Simulation summary

crystal, symmetry, system, functional, remark, result
TiNbVBi, I4/mmm, -1% biaxial strain in the (100) plane, DFT (PBEsol), -, DOS within ~0.2 eV of EF 0.760 states/eV per atom; total energy per atom referenced to zero strain 2.851 meV per atom; ⟨σ∥⟩ (tension positive) -2.577 GPa
AgSnSb2, Cmmm, -, DFT-LDA, doubtful, DOS within ~0.2 eV of EF 0.486 states/eV per atom
HfZr2Pt3Sn3, Amm2, on the lattice of HfZr2Pt3Zn3, DFT (PBEsol), -, DOS within ~0.2 eV of EF 0.726 states/eV per atom
RuRh3Ga4, P4/mmm, -, DFT (r2SCAN), -, DOS within ~0.2 eV of EF 0.243 states/eV per atom
GePb9, R3m, -, OFR2, doubtful, DOS within ~0.2 eV of EF 0.295 states/eV per atom
YCdSi, P-62m, same cell size and shape as YAgSi, hybrid DFT (HSE06), -, DOS within ~0.2 eV of EF 0.625 states/eV per atom
NbSi, Cmcm, -, hybrid DFT (HSE06), -, DOS within ~0.2 eV of EF 0.426 states/eV per atom; mean Fermi velocity ⟨vF⟩ 6.404 10⁵ m/s
Si5C3Ge2, I-4m2, -1.6% equibiaxial strain in (001), r²SCAN-L, -, DOS within ~0.2 eV of EF 0.167 states/eV per atom; ⟨σ∥⟩ (tension positive) -2.660 GPa